{"compound": "AmAt2·2H2O", "space_group": "C2/c", "method": "r2SCAN shifted to the HSE06 gap", "long-wavelength limit of the optical refractive index n∞": 2.09, "optical dielectric constant": 4.38, "refractive index at a wavelength of 589 nm": 2.19, "Δn (long-wavelength limit)": 0.071, "optical birefringence at 589 nm": 0.084, "direct absorption edge (α = 1 μm⁻¹) [eV]": 2.96}
{"compound": "monoclinic CaGeO₃", "space_group": "C2/c, no. 15", "method": "DFT (r2SCAN)", "mean Bader effective charge QB of Ca [e]": 1.65, "mean Bader effective charge QB of Ge [e]": 2.42, "mean Bader effective charge QB of O [e]": -1.36}
{"compound": "rhombohedral BiNi₂InO₆", "space_group": "R3, no. 146", "method": "r2SCAN+U", "linear pressure coefficient of Eg [meV/GPa]": 0.6, "theoretical volume deformation potential of the band gap aV [eV]": -0.10, "theoretical direct-gap volume deformation potential aV [eV]": -0.51, "d ln μ/d ln V of the magnetic moment μ": 0.10, "incompressibility K [GPa]": 163}
{"compound": "cubic Y₃Al₃Cr₂O₁₂", "space_group": "Ia-3d, no. 230", "method": "r2SCAN+U shifted to the HSE06 gap", "direct absorption edge (α = 10 μm⁻¹) [eV]": 6.78, "direct absorption coefficient at 589 nm [per μm]": 0.00, "photovoltaic efficiency limit of a 0.5 μm film from direct optical transitions [%]": 0.0}
{"compound": "orthorhombic Sr₂CuPuS₅", "space_group": "Cmc2₁, no. 36", "method": "DFT (r2SCAN)", "ΔHf [eV/atom]": -1.7}
{"compound": "tetragonal PdCu₃Zn₄", "space_group": "P4/mmm, no. 123", "method": "DFT (r2SCAN)", "width of the hyperbolic frequency range [eV]": 0.00, "average imaginary part of the interband relative permittivity (800–2500 nm)": 14}
{"compound": "tetragonal Ba₂Pt₄Sn₃Ge", "space_group": "P-4m2, no. 115", "method": "DFT (r2SCAN)", "mean Bader effective charge QB of Ba [e]": 1.31, "mean Bader effective charge QB of Pt [e]": -1.12, "mean Bader effective charge QB of Sn [e]": 0.56, "mean Bader effective charge QB of Ge [e]": 0.18}
{"compound": "tetragonal Sr₂PdPt₃Sn₄", "space_group": "P-4m2, no. 115", "method": "DFT (r2SCAN)", "width of the hyperbolic frequency range [eV]": 0.00, "average imaginary part of the interband relative permittivity (800–2500 nm)": 39}
{"compound": "Na2AgYF6", "space_group": "P21/c", "method": "hybrid DFT (HSE06)", "theoretical minimum direct band gap [eV]": 4.97, "theoretical Eg (with SOC) [eV]": 4.75}
{"compound": "TcHICl6", "space_group": "P1", "method": "r2SCAN+rVV10", "⟨μ_spin(Tc)⟩ including induced moments [Bohr magnetons]": 3}
{"compound": "Sc8MgZr2", "space_group": "C2/m", "method": "DFT (r2SCAN)", "Sc 3d electron count per atom (filled states)": 1.8, "mean energy of the filled scandium 3d states measured from the Fermi level [eV]": -0.94, "Zr 4d electron count per atom (filled states)": 3.3, "mean energy of the filled zirconium 4d states measured from the Fermi level [eV]": -1.08}
{"compound": "orthorhombic ordered BaTe₀.₈S₀.₂", "space_group": "Immm, no. 71", "method": "r2SCAN+rVV10", "mean Bader effective charge QB of Ba [e]": 1.42, "mean Bader effective charge QB of Te [e]": -1.40, "mean Bader effective charge QB of S [e]": -1.49}